{"compound": "cyclo[CH(SiH)CHCHCHCH] adsorbed on Mo/Si-terminated tetragonal MoSi2(110)", "method": "rev-vdW-DF2", "minimum adsorbate–surface Si–Mo distance [Å]": 2.46, "shortest bond from adsorbate Si to surface Si [Å]": 2.53, "minimum adsorbate–surface C–Si distance [Å]": 1.96, "minimum adsorbate–surface C–Mo distance [Å]": 2.35, "adsorbate Si–H bond length [Å]": 1.51, "adsorbate Si–C bond length [Å]": 1.94}
{"compound": "SiIN(CH3)2* on Si-terminated Mo5Si3(110)", "method": "rev-vdW-DF2", "minimum adsorbate–surface Si–Mo distance [Å]": 2.50, "adsorbate C–N bond length [Å]": 1.46, "adsorbate N–Si bond length [Å]": 1.76, "adsorbate Si–I bond length [Å]": 2.55}